Relaxed structures from a DFT study of Os on Ga's site in Ga2O3 (C2/m)

They can include metastable forms and reference structures, such as a clean host or a free molecule. Learned potentials proposed many of the starting structures, and made any amorphous part.

A periodic cell (Ga67O102Os, charge +2, net moment 3 μB), relaxed in HSE06:
170
Lattice="-3.3507 -4.5598 -11.2842 -1.3888 -12.1593 5.641 -10.8679 6.0797 -5.6454" pbc="T T T"
Ga -13.525 1.517 -15.265
O -13.06 -4.56 -13.488
O -13.068 -1.518 -13.491
O -13.056 1.524 -13.494
Ga -10.166 -3.043 -12.946
Ga -10.163 -0.011 -12.949
O -9.171 -1.524 -12.658
O -9.185 -4.566 -12.645
Ga -13.41 -6.074 -12.332
Ga -13.386 -3.04 -12.334
Ga -13.383 0.004 -12.337
O -11.5 0.006 -11.652
O -11.513 -6.082 -11.638
O -5.392 -4.569 -11.646
O -11.504 -3.042 -11.644
O -13.58 -7.6 -10.919
O -7.438 -6.09 -10.936
O -13.561 -4.563 -10.925
O -7.436 -3.046 -10.93
O -13.551 -1.519 -10.929
Ga -11.703 -7.597 -10.252
Ga -5.547 -6.084 -10.254
Ga -11.682 -10.645 -10.246
Ga -11.68 -4.552 -10.246
Ga -5.56 -3.058 -10.232
Ga -11.67 -1.52 -10.238
Ga -11.68 1.516 -10.238
O -9.783 -7.601 -9.89
O -3.646 -6.084 -9.906
O -9.762 -4.555 -9.884
O -9.759 -1.515 -9.913
O -9.755 1.524 -9.934
Ga -8.797 -9.121 -9.697
Ga -8.798 -6.08 -9.697
Ga -8.77 -3.029 -9.632
Ga -8.781 0.002 -9.613
O -12.01 -12.155 -9.08
O -12.014 -9.118 -9.085
O -5.922 -7.604 -9.09
O -12.017 -6.08 -9.083
O -5.926 -4.582 -9.075
O -12.012 -3.041 -9.078
O -5.908 -1.536 -9.074
O -12.01 0.001 -9.082
O -12.005 3.038 -9.085
O -8.31 -12.179 -7.86
O -8.313 -3.02 -7.852
O -8.382 -9.071 -7.843
O -8.384 -6.126 -7.842
O -8.311 0.018 -7.847
Ga -5.363 -7.601 -7.358
Ga -5.439 -13.677 -7.305
Ga -5.436 -10.638 -7.31
Ga -11.609 -9.16 -7.318
Ga -11.613 -6.039 -7.316
Ga -5.442 -4.566 -7.308
Ga -11.562 -3.027 -7.304
Ga -5.448 -1.528 -7.299
Ga -11.558 0.006 -7.305
Ga -11.561 3.043 -7.305
O -4.458 -12.153 -7.008
O -10.554 -10.634 -7.021
O -4.441 -9.125 -7.004
O -10.581 -7.599 -7.034
O -4.441 -6.074 -7.004
O -10.562 -4.563 -7.017
O -4.464 -3.05 -7.008
O -10.567 -1.515 -7.013
O -10.568 1.526 -7.021
O -10.57 4.564 -7.029
Ga -8.653 -13.716 -6.702
Ga -8.669 -10.739 -6.676
Ga -8.677 -4.46 -6.67
Ga -2.549 -3.041 -6.692
Ga -8.663 -1.484 -6.689
Ga -8.663 1.531 -6.678
Os -8.675 -7.599 -6.645
O -6.794 -7.597 -6.077
O -6.782 -13.674 -6.004
O -6.808 -10.59 -6.019
O -12.905 -9.114 -6.01
O -12.909 -6.087 -6.009
O -6.813 -4.609 -6.016
O -6.787 -1.53 -5.998
O -6.78 1.523 -5.999
O -8.825 -12.152 -5.276
O -8.847 -9.056 -5.294
O -8.851 -6.14 -5.293
O -2.69 -4.557 -5.285
O -8.833 -3.046 -5.269
O -2.709 -1.525 -5.282
O -8.829 0.005 -5.278
O -8.824 3.048 -5.281
Ga -6.943 -12.191 -4.58
Ga -13.094 -7.598 -4.595
Ga -6.945 -3.014 -4.58
Ga -6.947 0.01 -4.586
Ga -6.935 3.04 -4.591
Ga -6.885 -9.165 -4.546
Ga -6.887 -6.04 -4.548
O -5.044 -15.208 -4.268
O -5.041 -12.157 -4.274
O -5.006 -9.123 -4.284
O -11.162 -7.595 -4.312
O -5.007 -6.086 -4.284
O -11.153 -4.553 -4.29
O -5.041 -3.053 -4.273
O -11.164 -1.511 -4.268
O -5.038 -0.005 -4.274
O -11.161 1.525 -4.265
Ga -4.06 -13.685 -3.98
Ga -4.025 -10.653 -3.98
Ga -4.009 -7.605 -3.983
Ga -4.024 -4.557 -3.988
Ga -10.183 -3.027 -3.966
Ga -4.056 -1.525 -3.99
Ga -10.17 0.006 -3.977
Ga -10.163 3.041 -3.985
Ga -10.216 -9.111 -3.942
Ga -10.222 -6.075 -3.941
O -7.252 -7.601 -3.476
O -7.299 -10.651 -3.438
O -7.299 -4.553 -3.438
O -7.292 -1.513 -3.431
O -7.283 1.526 -3.432
O -3.592 -13.683 -2.208
O -3.577 -10.65 -2.207
O -9.694 -9.106 -2.204
O -3.576 -7.607 -2.21
O -9.7 -6.077 -2.202
O -3.579 -4.568 -2.214
O -9.715 -3.037 -2.198
O -3.582 -1.529 -2.219
O -3.572 1.503 -2.219
Ga -6.833 -10.646 -1.652
Ga -6.826 -7.602 -1.67
Ga -6.832 -4.556 -1.657
Ga -6.829 -1.519 -1.66
O -5.848 -12.167 -1.38
O -5.839 -9.123 -1.402
O -5.841 -6.079 -1.389
O -11.968 -4.559 -1.38
O -5.84 -3.042 -1.365
Ga -3.941 -12.164 -1.05
Ga -3.923 -9.127 -1.054
Ga -3.921 -6.09 -1.063
Ga -3.918 -3.047 -1.073
Ga -3.92 -0.011 -1.066
Ga -10.054 -7.593 -1.029
Ga -10.063 -4.554 -1.038
O -2.034 -9.125 -0.364
O -8.16 -7.592 -0.367
O -2.036 -6.077 -0.363
O -8.166 -4.558 -0.356
O -2.038 -3.042 -0.367
O -4.087 -7.601 0.348
O -4.089 -4.561 0.346
O -4.092 -10.645 0.353
O -10.219 -6.078 0.362
Ga -2.213 -10.63 1.048
Ga -2.205 -7.595 1.046
Ga -2.195 -4.565 1.029
O -6.413 -9.125 1.362
O -6.411 -6.085 1.39
Ga -5.421 -7.614 1.645
Ga -5.432 -10.649 1.65
O -2.529 -12.156 2.201
O -2.543 -9.114 2.203
O -2.57 -6.067 2.207
Ga -2.089 -12.158 3.982

A periodic cell (Ga67O102Os, charge +1, net moment 2 μB), relaxed in HSE06:
170
Lattice="-3.3507 -4.5598 -11.2842 -1.3888 -12.1593 5.641 -10.8679 6.0797 -5.6454" pbc="T T T"
Ga -13.52 1.517 -15.267
O -13.063 -4.56 -13.492
O -13.069 -1.52 -13.493
O -13.058 1.522 -13.492
Ga -10.179 -0.017 -12.954
Ga -10.173 -3.047 -12.95
O -9.186 -4.565 -12.655
O -9.183 -1.529 -12.661
Ga -13.405 -6.079 -12.334
Ga -13.395 -3.042 -12.335
Ga -13.395 0.001 -12.335
O -11.513 -3.042 -11.65
O -11.514 -0.002 -11.651
O -11.514 -6.083 -11.646
O -5.388 -4.566 -11.647
O -13.57 -7.601 -10.924
O -7.439 -6.084 -10.929
O -13.565 -4.562 -10.927
O -7.438 -3.046 -10.926
O -13.564 -1.52 -10.929
Ga -11.68 -10.645 -10.248
Ga -11.684 -7.599 -10.25
Ga -5.55 -6.081 -10.249
Ga -11.679 -4.554 -10.247
Ga -5.553 -3.05 -10.235
Ga -11.678 -1.518 -10.241
Ga -11.68 1.517 -10.239
O -9.769 -7.601 -9.892
O -3.643 -6.083 -9.909
O -9.767 -4.557 -9.906
O -9.768 -1.518 -9.917
O -9.764 1.519 -9.923
Ga -8.784 -9.124 -9.65
Ga -8.783 -6.077 -9.651
Ga -8.778 -3.034 -9.629
Ga -8.781 -0.002 -9.621
O -12.02 -12.163 -9.088
O -12.02 -9.12 -9.089
O -5.915 -7.602 -9.09
O -12.021 -6.08 -9.089
O -5.906 -4.571 -9.077
O -12.024 -3.037 -9.086
O -5.897 -1.53 -9.079
O -12.021 0.002 -9.083
O -12.007 3.042 -9.086
O -8.32 -12.182 -7.856
O -8.32 -3.018 -7.852
O -8.368 -9.15 -7.84
O -8.369 -6.05 -7.84
O -8.32 0.011 -7.85
Ga -5.436 -13.681 -7.305
Ga -5.434 -10.644 -7.306
Ga -11.598 -9.156 -7.32
Ga -5.39 -7.601 -7.345
Ga -11.6 -6.045 -7.319
Ga -5.437 -4.559 -7.305
Ga -11.575 -3.024 -7.31
Ga -5.441 -1.523 -7.304
Ga -11.565 0.007 -7.307
Ga -11.563 3.043 -7.307
O -4.449 -12.161 -7.014
O -10.584 -10.651 -7.022
O -4.447 -9.123 -7.009
O -10.591 -7.6 -7.035
O -4.446 -6.077 -7.01
O -10.588 -4.548 -7.02
O -4.452 -3.042 -7.013
O -10.577 -1.512 -7.018
O -10.574 1.525 -7.019
O -10.572 4.562 -7.026
Ga -8.661 -13.705 -6.695
Ga -8.674 -10.708 -6.681
Ga -8.678 -4.492 -6.68
Ga -2.542 -3.039 -6.689
Ga -8.668 -1.496 -6.69
Ga -8.665 1.525 -6.687
Os -8.677 -7.6 -6.634
O -6.789 -7.599 -6.054
O -6.776 -13.683 -6.005
O -6.775 -10.634 -6.001
O -12.904 -9.116 -6.009
O -12.906 -6.084 -6.009
O -6.778 -4.567 -6.001
O -6.78 -1.52 -6.004
O -6.779 1.521 -6.003
O -8.827 -12.169 -5.281
O -8.834 -9.156 -5.298
O -8.836 -6.043 -5.297
O -2.696 -4.557 -5.282
O -8.832 -3.031 -5.279
O -2.7 -1.521 -5.28
O -8.831 0.004 -5.282
O -8.827 3.042 -5.286
Ga -6.935 -12.181 -4.595
Ga -6.911 -9.166 -4.563
Ga -13.073 -7.598 -4.6
Ga -6.912 -6.038 -4.564
Ga -6.938 -3.022 -4.596
Ga -6.943 0.004 -4.593
Ga -6.939 3.036 -4.598
O -5.032 -15.205 -4.269
O -5.029 -12.162 -4.268
O -5.019 -9.123 -4.276
O -11.14 -7.597 -4.306
O -5.02 -6.083 -4.278
O -11.156 -4.553 -4.28
O -5.031 -3.043 -4.269
O -11.163 -1.514 -4.272
O -5.032 -0.003 -4.273
O -11.162 1.523 -4.269
Ga -4.044 -13.685 -3.98
Ga -4.03 -10.648 -3.98
Ga -10.185 -9.123 -3.965
Ga -4.026 -7.603 -3.981
Ga -10.188 -6.07 -3.964
Ga -4.032 -4.558 -3.984
Ga -10.176 -3.03 -3.977
Ga -4.044 -1.521 -3.984
Ga -10.172 0.003 -3.982
Ga -10.165 3.039 -3.987
O -7.277 -7.601 -3.476
O -7.291 -10.657 -3.432
O -7.291 -4.546 -3.433
O -7.285 -1.516 -3.437
O -7.285 1.521 -3.438
O -3.582 -13.682 -2.206
O -3.579 -10.644 -2.205
O -9.701 -9.113 -2.208
O -3.582 -7.603 -2.208
O -9.702 -6.078 -2.207
O -3.583 -4.565 -2.21
O -9.712 -3.039 -2.206
O -3.58 -1.525 -2.211
O -3.577 1.507 -2.212
Ga -6.827 -10.646 -1.653
Ga -6.833 -7.602 -1.679
Ga -6.826 -4.556 -1.656
Ga -6.826 -1.521 -1.664
O -5.84 -12.164 -1.375
O -5.841 -9.12 -1.396
O -5.842 -6.083 -1.393
O -11.964 -4.561 -1.379
O -5.837 -3.04 -1.366
Ga -3.927 -6.085 -1.054
Ga -3.922 -3.043 -1.059
Ga -3.924 -0.008 -1.055
Ga -3.932 -12.163 -1.047
Ga -3.928 -9.122 -1.049
Ga -10.054 -7.596 -1.042
Ga -10.057 -4.556 -1.045
O -2.042 -9.118 -0.362
O -8.163 -7.598 -0.373
O -2.039 -6.077 -0.363
O -8.164 -4.559 -0.36
O -2.037 -3.041 -0.366
O -4.09 -10.642 0.357
O -4.092 -7.6 0.355
O -10.217 -6.081 0.358
O -4.091 -4.562 0.353
Ga -2.206 -10.633 1.047
Ga -2.206 -7.597 1.047
Ga -2.2 -4.565 1.033
O -6.417 -9.126 1.361
O -6.416 -6.085 1.371
Ga -5.431 -10.645 1.657
Ga -5.43 -7.609 1.652
O -2.528 -12.159 2.2
O -2.544 -9.117 2.204
O -2.556 -6.074 2.207
Ga -2.086 -12.158 3.98

A periodic cell (Ga67O102Os, net moment 1 μB), relaxed in HSE06:
170
Lattice="-3.3507 -4.5598 -11.2842 -1.3888 -12.1593 5.641 -10.8679 6.0797 -5.6454" pbc="T T T"
Ga -13.519 1.517 -15.268
O -13.065 -4.56 -13.498
O -13.069 -1.52 -13.495
O -13.062 1.519 -13.493
Ga -10.179 -3.046 -12.953
Ga -10.183 -0.013 -12.954
O -9.188 -4.563 -12.664
O -9.191 -1.529 -12.662
Ga -13.404 -6.081 -12.34
Ga -13.406 -3.041 -12.339
Ga -13.406 0 -12.336
O -11.518 -6.082 -11.658
O -11.521 -3.04 -11.656
O -11.521 -0.004 -11.652
O -5.388 -4.562 -11.648
O -13.568 -7.602 -10.932
O -7.443 -6.079 -10.923
O -13.57 -4.558 -10.934
O -7.441 -3.044 -10.923
O -13.571 -1.519 -10.929
Ga -11.684 -4.553 -10.253
Ga -11.686 -10.647 -10.25
Ga -11.683 -7.6 -10.246
Ga -5.555 -6.078 -10.237
Ga -5.547 -3.041 -10.24
Ga -11.685 -1.516 -10.245
Ga -11.683 1.521 -10.243
O -9.771 -7.6 -9.908
O -3.642 -6.081 -9.913
O -9.777 -4.552 -9.928
O -9.775 -1.518 -9.92
O -9.773 1.516 -9.917
Ga -8.79 -9.127 -9.624
Ga -8.79 -6.074 -9.627
Ga -8.786 -3.037 -9.629
Ga -8.783 -0.002 -9.628
O -12.03 -12.167 -9.088
O -12.039 -9.129 -9.1
O -5.899 -7.599 -9.079
O -12.039 -6.07 -9.101
O -5.886 -4.557 -9.082
O -12.032 -3.033 -9.09
O -5.887 -1.522 -9.082
O -12.029 0.004 -9.085
O -12.013 3.045 -9.086
O -8.325 -12.187 -7.853
O -8.317 -9.196 -7.861
O -8.318 -6.004 -7.863
O -8.325 -3.012 -7.856
O -8.327 0.01 -7.853
Ga -5.437 -10.644 -7.305
Ga -11.59 -9.144 -7.325
Ga -5.425 -7.599 -7.312
Ga -11.59 -6.055 -7.326
Ga -5.437 -4.555 -7.306
Ga -11.576 -3.027 -7.314
Ga -5.435 -1.518 -7.307
Ga -11.573 0.007 -7.31
Ga -11.57 3.042 -7.307
O -10.636 -7.599 -7.069
O -4.445 -12.163 -7.02
O -10.59 -10.652 -7.023
O -4.45 -9.122 -7.016
O -4.449 -6.076 -7.015
O -10.591 -4.547 -7.025
O -4.445 -3.036 -7.017
O -10.583 -1.511 -7.023
O -10.581 1.524 -7.02
O -10.578 4.56 -7.024
Ga -8.666 -13.696 -6.689
Ga -8.668 -10.681 -6.69
Ga -8.669 -4.518 -6.693
Ga -2.539 -3.039 -6.688
Ga -8.67 -1.503 -6.693
Ga -8.669 1.524 -6.692
Os -8.675 -7.6 -6.623
O -6.773 -13.688 -6.006
O -6.761 -10.66 -5.996
O -12.91 -9.124 -6.008
O -6.74 -7.6 -5.972
O -12.91 -6.074 -6.007
O -6.762 -4.539 -5.999
O -6.776 -1.51 -6.009
O -6.779 1.521 -6.007
O -8.828 -12.178 -5.282
O -8.816 -9.197 -5.275
O -8.817 -6.001 -5.277
O -2.701 -4.558 -5.281
O -8.829 -3.021 -5.286
O -2.697 -1.518 -5.279
O -8.832 0.005 -5.286
O -8.832 3.038 -5.286
Ga -6.931 -12.167 -4.6
Ga -6.92 -9.141 -4.578
Ga -13.063 -7.598 -4.606
Ga -6.922 -6.058 -4.579
Ga -6.934 -3.032 -4.604
Ga -6.941 0.001 -4.601
Ga -6.945 3.036 -4.601
O -5.024 -15.201 -4.272
O -5.019 -12.164 -4.266
O -5.017 -9.123 -4.259
O -11.136 -7.599 -4.301
O -5.018 -6.077 -4.26
O -11.16 -4.553 -4.276
O -5.023 -3.035 -4.268
O -11.16 -1.517 -4.278
O -5.029 0 -4.271
O -11.162 1.522 -4.274
Ga -4.033 -13.684 -3.98
Ga -4.03 -10.646 -3.978
Ga -10.171 -9.128 -3.982
Ga -4.032 -7.599 -3.976
Ga -10.171 -6.069 -3.982
Ga -4.035 -4.553 -3.977
Ga -10.171 -3.034 -3.988
Ga -4.036 -1.516 -3.979
Ga -10.174 0.002 -3.987
Ga -10.171 3.039 -3.987
O -7.274 -10.652 -3.43
O -7.29 -7.6 -3.444
O -7.276 -4.546 -3.433
O -7.281 -1.518 -3.444
O -7.287 1.517 -3.442
O -3.577 -13.68 -2.204
O -3.579 -10.64 -2.201
O -9.715 -9.118 -2.21
O -3.581 -7.598 -2.202
O -9.713 -6.079 -2.211
O -3.581 -4.557 -2.202
O -9.713 -3.041 -2.214
O -3.579 -1.521 -2.205
O -3.582 1.51 -2.206
Ga -6.822 -10.642 -1.656
Ga -6.829 -7.599 -1.668
Ga -6.822 -4.556 -1.659
Ga -6.826 -1.521 -1.669
O -5.834 -12.161 -1.37
O -5.838 -9.117 -1.377
O -5.838 -6.08 -1.381
O -11.965 -4.562 -1.38
O -5.835 -3.037 -1.37
Ga -10.057 -7.599 -1.052
Ga -10.054 -4.558 -1.053
Ga -3.926 -12.16 -1.044
Ga -3.927 -9.118 -1.046
Ga -3.928 -6.078 -1.045
Ga -3.926 -3.039 -1.044
Ga -3.926 -0.006 -1.046
O -2.042 -9.114 -0.363
O -8.17 -7.602 -0.371
O -2.042 -6.076 -0.363
O -8.167 -4.56 -0.37
O -2.039 -3.038 -0.36
O -4.092 -10.637 0.363
O -4.093 -7.598 0.362
O -10.222 -6.085 0.352
O -4.095 -4.56 0.362
Ga -2.204 -10.637 1.045
Ga -2.204 -7.599 1.045
Ga -2.207 -4.561 1.047
O -6.423 -9.124 1.366
O -6.427 -6.088 1.358
Ga -5.432 -10.64 1.662
Ga -5.436 -7.604 1.658
O -2.532 -12.162 2.2
O -2.543 -9.12 2.203
O -2.539 -6.082 2.203
Ga -2.087 -12.159 3.978
Ga -2.084 -9.121 3.977
